DFT results

formula	system	method	remark	inhibitor-induced shift in transition-state energy (inhibited minus uninhibited surface, each at its best site) [eV]
a-MoO<sub>3</sub> surface (4.1 OH nm⁻²) representing the native oxide of molybdenum	reaction Ru(tmm)(CO)3 → Ru(tmm)(CO)2* + CO (Ru(tmm)(CO)3 = tricarbonyl(trimethylenemethane)ruthenium) at a full inhibitor layer of (dimethylamino)trimethylsilane (bound by SiMe3(NMe2) + H* → SiC3H9* + C2H7N; 2.7 per nm²), slab cell with a surface area of 1.46 nm²	rev-vdW-DF2//r2SCAN+rVV10	not checked against measurements; one patch of a glass that a learned potential made	0.79
a-Al<sub>2</sub>O<sub>3</sub> with an OH site density of 7.2 sites/nm²	reaction O-H* + MoF6 → O-MoF5* + HF at a full inhibitor layer of (dimethylamino)trimethylsilane (bound by SiMe3(NMe2) + H* → SiC3H9* + C2H7N; 2.7 per nm²), less one molecule per cell,, slab cell with a surface area of 1.11 nm²	rev-vdW-DF2//r2SCAN+rVV10	not checked against measurements; one patch of a glass that a learned potential made; the slab has a lower form	0.29
bare Cu(111)	reaction Ru(tmm)(CO)3 → Ru(tmm)(CO)2* + CO* (Ru(tmm)(CO)3 = tricarbonyl(trimethylenemethane)ruthenium) at a full inhibitor layer of trichloro(propyl)silane (bound by Si(nPr)Cl3 → SiC3H7Cl2* + Cl*; 2.0 per nm²), less one molecule per cell,, 1.48 nm² cell	r2SCAN+rVV10	not checked against measurements; a higher saddle may lie on the way; the inhibitors move aside, over an unknown barrier	-0.18